Calculated properties

* CrMnTe2 (space group P-3m1), (10-10) surface, 3.5 Å film: PBEsol specific surface energy 0.6 J/m2
* ZrSnS4 (space group Imma), (110) surface, 7.7 Å film: optB88-vdW (remark: doubtful: it includes the strain energy of another functional's geometry) specific surface energy 0.5 J/m2
* LiSn (space group No. 10), (110) facet, 8.1-Å-thick slab: LDA (remark: doubtful: it includes the strain energy of another functional's geometry) specific surface energy 0.6 J/m2
* ordered Sn0.5Si0.5O2 (space group No. 65), (010) facet, 16.1-Å-thick slab: PBEsol specific surface energy 1.3 J/m2